Simulation summary

Compound  Symmetry  System  Functional  Remark  Result
reaction chain-C6* → CCCCC* + C* on Co/Si-terminated CoSi(100)  -  chain-C6: a chain of bare carbon atoms  r²SCAN+rVV10//rev-vdW-DF2  the same calculation in rev-vdW-DF2 missed its lab check; the barrier may be far too high, as the path may not begin at the reactant's lowest pose; the slab's lower magnetic state isn't used  activation barrier from the adsorbed reactant 1.44 eV
the reaction SiC* → C* + Si* on Mo(110)  -  -  optB88-vdW//rev-vdW-DF2  the same calculation in rev-vdW-DF2 missed its lab check  activation barrier from the adsorbed reactant 0.31 eV
gaseous Mg(O2CH)2  -  name: bis(formato)magnesium  PBE0-D3(BJ)//ωB97X-D3(BJ)  not checked against measurements  vertical ionization energy 11.14 eV; adiabatic ionization energy (the cation is rearranged) 10.36 eV
2-atom W cluster on bare NiSi(010), in the setting Pnma, whose b is the shortest axis  -  lowest-energy configuration found, surface reaction allowed  r²SCAN+rVV10  this method missed its lab check; may include a change of the surface itself; it reacts with the surface, and a lower structure may well be missing; the thin slab distorts; the surface is metastable, as it has a lower form  binding energy per atom against isolated adatoms (positive if bound) 0.26 eV; energy per atom relative to the bulk metal 1.26 eV; binding energy per atom against free atoms (positive if bound) 7.09 eV
one Ir atom on free-standing monolayer 1H-MoS2 with one S vacancy in the upper face  -  -  HSE06+rVV10 on r²SCAN+rVV10 geometries  the same calculation in r2SCAN+rVV10 missed its lab check  binding energy (at its deepest site, against the free atom, positive if bound) 5.42 eV; energy relative to the free atom (at the transition state for passing through) -1.44 eV; energy relative to an adatom on the pristine sheet (at its deepest site) -2.39 eV; energy relative to an adatom on the pristine sheet (at the transition state for passing through) 1.59 eV
amorphous indium-zinc oxide (1:5 In:Zn)  -  H atom (neighbours Zn at 1.69 Å (which has 3 O), Zn at 1.86 Å (4 O), Zn at 2.01 Å (2 O); nearest O at 2.72 and 2.90 Å) at an O vacancy holding one H (charge -1; as H on metal; the missing O was bonded to 4 Zn; nearest metals Zn at 1.8 Å, Zn at 1.9 Å, Zn at 2.1 Å, Zn at 2.7 Å and Zn at 3.1 Å)  r2SCAN  such values missed their lab check, which had only other elements; a learned potential made the glass; it may ionize in a larger cell; metals trap two of the electrons, and in HSE06 such forms are almost never as stable as charge +1; the sign means little, as η is near 1  quadrupole coupling C_Q of ²H -0.037 MHz; field-gradient asymmetry η 0.92
MgO (magnesium oxide)  Fm-3m, No. 225  (111)[-1-12] shear loading, all other σ_ij = 0  r2SCAN  -  true shear stress (at 1.4% shear strain) 1.71 GPa; true shear stress (at 3.5% shear strain) 4.17 GPa; true shear stress (at 7% shear strain) 7.89 GPa; true shear stress (at 10.5% shear strain) 11.1 GPa; true shear stress (at 14% shear strain) 13.5 GPa
ordered Hf0.5Zr0.5O2  Pc, No. 7  F substituting for O, polar o-phase, (001) planes stacked Hf/Zr/Hf/Zr, q = -1, O site with 2 × d(Zr–O) of 2.03–2.16 Å and 1 × d(Hf–O) of 2.13 Å  r2SCAN  such values missed their lab check, which had only other elements  initial-state Hf 4f binding-energy shift from the perfect crystal (one atom 5.2 Å from the defect's centre) -0.36 eV; initial-state Zr 3d binding-energy shift from the perfect crystal (one atom 5.3 Å from the defect's centre) -0.40 eV
monoclinic HfO2  -  Au substituting for Hf, charge 0, spin 1/2, about C1 symmetry, nucleus: Hf with 7 O at 2.04 to 2.26 Å, 2.1 Å from the atom with the most spin  PBEsol on HSE06 geometries  this charge is never the stable one  net spin on the atom (in its Voronoi cell) -0.006 electrons
gas-phase reaction GaPh3 → GaPh2 + Ph  -  -  CCSD(T)//PBE0-D3(BJ)  not checked against measurements  bond dissociation enthalpy at 298 K 377.2 kJ/mol
reaction RhOF(g) + e⁻ → RhO(g) + F⁻(g)  -  -  CCSD(T)//ωB97X-D3(BJ)  not checked against measurements; some of this molecule's thresholds have a large triples correction  thermochemical threshold energy at 0 K 0.79 eV
aqueous W-O scission with HF as the etching species (WO2(OH)-OWO2OH cluster for WO3)  -  3 additional explicit water molecules, 1 M etchant, pathway in which the metal first binds the incoming group  DLPNO-CCSD(T)/CBS//B3LYP-D4 plus ωB97M-V/SMD solvation  this method missed its lab check; in ωB97M-V/SMD it lies below a neighboring minimum, so is no barrier from that side; includes the metal's uptake of water; the metal may hold too few waters; forms with a further bridge, which can be much lower, were left out  Gibbs energy of the first transition state relative to the separated reactants (W-F forms, 25 °C) -4.7 kJ/mol